bare Ru(0001) surface versus a methylated amorphous SiO₂ surface used to model SiOCH, with 2.8 Si-CH₃ and 1.4 OH per nm², initial uptake of (1-ethyl-1,4-cyclohexadiene)(ethylbenzene)ruthenium after the inhibitor 3-hexyne (100 Pa; a layer with a one-molecule gap in each cell wherever it stays), precursor supplied at 10 Pa | transition-state theory on rev-vdW-DF2//r2SCAN+rVV10 (no better than guessing on published processes) (remark: this method missed its lab check on sticking probabilities; first steps on ideal surfaces, not a film's selectivity; one patch of a glass that a learned potential made; the limits are for a further step that takes 1 s or no time; the slab may have a lower form; this approach missed its lab check on selectivity; uptake on Ru(0001) is rough; uptake on SiOCH may be too low) | lower limit of log10 of the uptake rate on Ru(0001) over that on SiOCH (150 °C) -41.1 | lower limit of log10 of the uptake rate on Ru(0001) over that on SiOCH (250 °C) -32.8 | lower limit of log10 of the uptake rate on Ru(0001) over that on SiOCH (350 °C) -27.2 | upper limit of log10 of the uptake rate on Ru(0001) over that on SiOCH (150 °C) -38.6 | upper limit of log10 of the uptake rate on Ru(0001) over that on SiOCH (250 °C) -28.2 | upper limit of log10 of the uptake rate on Ru(0001) over that on SiOCH (350 °C) -21.8